DFT results

Calculations on nitrogen substituting for oxygen in amorphous InGaZnO₄ (O site, d(O–In) = 2.06, 2.21, 2.24 Å and d(O–Zn) = 2.16 Å in the defect-free structure) with HISS (remark: a learned potential made the glass; not checked against measurements, and a related check on crystals missed; one site in one model; includes a lasting rearrangement of the glass) yield a reaction energy Er for occupying the vacant O site from ½N₂ (charge state going from 0 to -1, electron chemical potential at the CBM, negative if downhill) of 0.07 eV and a reaction energy Er for occupying the vacant O site from ½N₂ (charge state going from +2 to -1, electron chemical potential at the CBM, negative if downhill) of -1.69 eV.